Simulation summary

formula  space group  case  theory  remark  result
NbRh3  P63/mmc  -  TASK  not checked against measurements  Sharvin conductance per unit area through the (0001) plane 0.832 ×10¹⁵ S/m²; Sharvin conductance per unit area through the (101̄0) plane 0.766 ×10¹⁵ S/m²; Sharvin conductance per unit area through the (112̄0) plane 0.763 ×10¹⁵ S/m²; Sharvin conductance per unit area through the (101̄1) plane 0.888 ×10¹⁵ S/m²; ⟨G/A⟩ in the ballistic limit, averaged over all plane normals 0.841 ×10¹⁵ S/m²
gaseous Sb(vinyl)2⁻  -  singlet, anion of: divinylantimony  ωB97X-D3(BJ)  -  ZPVE 2.227 eV
S in place of one Si atom 2.5 Å below the Si-terminated tetragonal WSi2(112) surface  -  -  BEEF-vdW on rescaled rev-vdW-DF2 geometries  the same calculation in rev-vdW-DF2 missed its lab check on pure metals  formation energy of substitutional S on the Si site relative to H₂S(g) − H₂(g) and Si(s) 1.19 eV; energy of the impurity at this site relative to the same kind of site 4.4 Å deep (negative means more stable here) -0.08 eV
tungsten carbide (WC)  P6̄m2  WC prototype, fully relaxed shear in the (101̄0)[1̄21̄0] slip system  r2SCAN  -  volume strain εV under 1.4% applied shear strain 0.0 %; volume strain εV under 3.5% applied shear strain 0.0 %; volume strain εV under 7% applied shear strain 0.2 %; volume strain εV under 10.5% applied shear strain 0.4 %; volume strain εV under 14% applied shear strain 0.6 %; volume strain εV under 17.5% applied shear strain 1.0 %